Calculated properties

formula	space group	method	remark	energy of mixing from InGa3P3Sb and InAl3P3Sb in the Pm structure [meV/atom]
InAlGa2P3Sb	Pm	BLYP	doubtful: it includes the strain energy of another functional's geometry	-9.695